Computed values

Mo2ZnN (Cmcm)
functional: PBE
E_form: -0.12 eV/atom

SiC (R-3m)
functional: PBE
E_form: -0.12 eV/atom
experiment: SiC (phase not stated): formation enthalpy = -65.3 kJ/mol (298 K)

orthorhombic H2SeO3 (P212121)
functional: r2SCAN+D4
E_form: -0.91 eV/atom
experiment: formation enthalpy = -126.5 kcal/mol (298 K)

hexagonal PdUSb (P63/mmc)
functional: r²SCAN
E_form: -0.73 eV/atom

orthorhombic Li2CsCl3 (Pbcn)
functional: r2SCAN+rVV10
E_form: -2.20 eV/atom

tetragonal Zn2MgP2 (P42/nmc)
functional: HSEsol
E_form: -0.43 eV/atom

Pb2LaF7 (P3m1)
functional: HSE06
E_form: -3.13 eV/atom

orthorhombic TlNa3Cs2O4 (Ibam)
functional: r²SCAN
E_form: -1.26 eV/atom